Computed values

amorphous Ga-Zn-O with Ga:Zn = 2:1, Ga atom (bonded to 4 O; 3.33 Å from the defect) at an O vacancy holding one H (charge -1; as H on metal; the missing O was bonded to 2 Ga and 1 Zn; nearest metals Ga at 1.4 Å, Zn at 1.5 Å, Ga at 2.1 Å, Zn at 3.1 Å and Ga at 3.3 Å) by HSE06 on r2SCAN geometries (remark: such values missed their lab check; a learned potential made the glass; metals trap two of the electrons, and in HSE06 such forms are almost never as stable as charge +1; the sign means little, as η is near 1) => NQCC C_Q for Ga-71 -14.1 MHz
a-InGaZnO$_{4}$ obtained at a quenching rate of 3 K ps⁻¹, In atom (bonded to 5 O at 2.07 to 2.16 Å), quenched sample no. 2, free of defects by r2SCAN with semicore states (remark: such values missed their lab check, which had only other elements; a learned potential made the glass) => C_Q(¹¹⁵In) 173 MHz